DFT results

Crystal; Symmetry; Method; Remark; Bulk over shear modulus; Longitudinal sound speed [km/s]; Transverse sound speed [km/s]; Mean sound speed [km/s]; Debye temperature [K]; Minimum lattice thermal conductivity [W/(m K)]
HfTiSi4; #38; r²SCAN; metallic, and in good metals electrons carry most of the heat; 1.25; 6.73; 4.19; 4.62; 555; 1.4